Calculated properties

| Formula | System | Method | Remark | Result |
|---|---|---|---|---|
| the gas-phase abstraction Ru(Me-amd)2(CO)2 + CH3 → Ru(CH3NC(CH2)NCH3)(Me-amd)(CO)2 + CH4 | Me-amd: N,N'-dimethylacetamidinate | ωB97M-V//ωB97X-D3(BJ) | this method missed its lab check on transition metals' reaction enthalpies | reaction enthalpy at 298 K -37.5 kJ/mol; Gibbs energy of reaction at 100 °C and 1 bar -34.2 kJ/mol; Gibbs energy of reaction at 200 °C and 1 bar -33.6 kJ/mol; Gibbs energy of reaction at 300 °C and 1 bar -33.1 kJ/mol; Gibbs energy of reaction at 400 °C and 1 bar -32.7 kJ/mol |
| the gas-phase insertion TiBr4 + SiHCl → Ti(SiHBrCl)Br3 | - | r2SCAN-D4//ωB97X-D3(BJ) | the same calculation in ωB97M-V missed its lab check on transition metals' reaction enthalpies | reaction enthalpy at 298 K -124.8 kJ/mol |
| gas-phase reaction MoOF4 + SiH(NH2)3 → MoH(OSi(NH2)3)F4 | second reactant: a molecular model of a hydride on nitride; surface modeled: silicon nitride | CCSD(T)//ωB97X-D3(BJ) | not checked against measurements; the new group bends back onto the metal, which a surface may not allow | reaction enthalpy at 298 K -27.2 kJ/mol |
| gas-phase conversion of Al(C2H5)Cl2 to AlCl3 via protonolysis by HCl with release of C2H6 | - | CCSD(T)//ωB97X-D3(BJ) | - | reaction enthalpy at 298 K -147.8 kJ/mol |